First-principles data

When the reaction NH3(g) + CH3* → NH2* + CH4(g) (exchange with a surface group; the molecule's H atom bonds to the surface group's C atom, and the rest of the molecule stays on the surface) at a surface Ga atom on otherwise H-covered GaN(0001), strained by −1.5% in its plane (H on three top atoms in four, a neighbouring Ga bears H, 1.02 nm² cell) is calculated with r²SCAN+rVV10, the Bader charge on the reacting Ga atom in the transition state is 1.65 e, the Bader charge on the reacting C atom in the transition state is -0.42 e, the Bader charge on the reacting N atom in the transition state is -1.26 e and the Bader charge on the reacting H atom in the transition state is 0.33 e.